DFT results

## NiRe<sub>2</sub>O<sub>8</sub> (P-3m1, no. 164)
r2SCAN+rVV10 results
net magnetic moment: 0.18 μB/atom

## ZrPo (P6<sub>3</sub>/mmc, no. 194), (10-10) surface plane, 6.5 Å slab
PET-MAD-S 1.6 (machine-learned potential) results
surface energy: 0.20 J/m2

## AgAl<sub>3</sub> (Pmmn, no. 59), (100) surface plane, 5.8 Å slab
r2SCAN meta-GGA results
computed band gap: 0.00 eV

## Be2SiCN4 (I-4)
HSE06 hybrid DFT results
computed band gap: 4.97 eV

## Mg6FePd5In2 (P1), close pair
PET-OMat-S (machine-learned potential) results
interaction energy of the pair (negative for attraction): -0.120 eV

## Mg<sub>2</sub>Ga (P-62m, no. 189), (10-10) surface plane, 6.7 Å slab
r2SCAN+SOC results
remark: doubtful: it includes the strain energy of another functional's geometry
surface energy: 0.81 J/m2

## RbKNaSb (P-3m1, no. 164), (10-10) surface plane, 4.9 Å slab
DFT (PBEsol) results
electron affinity: 1.60 eV

## Au<sub>2</sub>InSn (Pmmn, no. 59), (100) surface plane, 6.4 Å slab
r2SCAN meta-GGA results
work function: 4.31 eV

## NaSr<sub>2</sub>O<sub>6</sub>At (Fm-3m, no. 225)
mTASK results
computed band gap: 2.53 eV

## Ga<sub>4</sub>B<sub>4</sub>P<sub>5</sub>TeSb<sub>2</sub> (P1, no. 1), distant pair
SevenNet-l3i5 (machine-learned potential) results
remark: doubtful: it relaxed to a cell whose proportions differ from the given one's by over 8%
interaction energy of the pair (negative for attraction): -0.002 eV

## Hf<sub>2</sub>ZrS<sub>4</sub>Se<sub>2</sub>, Nb substituting for Zr in a sheet, on 1 of 4 sublattice sites
r2SCAN+rVV10 results
net spin moment of the cell: 1 μB
largest spin moment on one atom: 0.588 μB

## Cr<sub>2</sub>B, film, in (010) orientation,, ≈7 Å thick, Cr → Mn substitution at the outermost Cr sites
r2SCAN meta-GGA results
remark: doubtful
work function: 4.12 eV